First-principles data

compound & case & method & remark & E_pot relative to the resting slab plus the isolated projectile [eV] \\
\hline
hydroxylated monoclinic HfO2(001), with 7.6 bridging OH per nm², after adding 7.6 HF per nm² & one impact of a neutral 25 eV Ar atom, incident along the normal, aimed at a point 0.1 Å from the highest Hf atom, on a line that passes 0.70 Å from F at the top and 1.99 Å from H at the top, slab at 0 K, at the moment of the greatest force on the projectile & RPBE on r²SCAN geometries & not checked against measurements; one trajectory, not a mean & 7.97 \\
Br-Si(100)(2×1) with one Si-Br bond on each dimer atom & one impact of a neutral 50 eV Ar atom, incident along the normal, on a line that passes 0.93 Å from Br 2.1 Å above the top and 0.70 Å from Si at the top, slab at 0 K, at the moment of the greatest force on the projectile & r2SCAN & not checked against measurements; one trajectory, not a mean & 22.55 \\